sodium strontium bismuth phosphide (Na₃Sr₃Bi₂P) in P-62m, No. 189
functional: r2SCAN+rVV10
energy above hull: 25 meV/atom
cohesive energy: 2.91 eV/atom
density: 4.72 g/cm³
formation energy with spin-orbit coupling: -0.908 eV/atom

CaY₂Sn₂ intermetallic in P4/mbm, No. 127
functional: r2SCAN meta-GGA
nearest neighbours (Sn–Sn): 2.87 Å
nearest neighbours (Ca–Sn): 3.17 Å
nearest neighbours (Y–Sn): 3.19 Å

Ac(SeO₄)Cl in C2/m, No. 12
functional: r2SCAN meta-GGA
electron mass (along b): 0.56 m_e
electron mass (at 22° from the normal to the ab plane): 0.99 m_e
electron mass (at 8° from [10−1]): 1.5 m_e

RbHgF5 in C2/m
functional: r2SCAN meta-GGA
electrons per atom (filled shells, Rb 4p): 6.0
band centre from the valence band top (filled shells, Rb 4p): -7.73 eV
electrons per atom (filled shells, Hg 5d): 9.1
band centre from the valence band top (filled shells, Hg 5d): -6.90 eV
electrons per atom (filled shells, F 2p): 5.6
band centre from the valence band top (filled shells, F 2p): -2.88 eV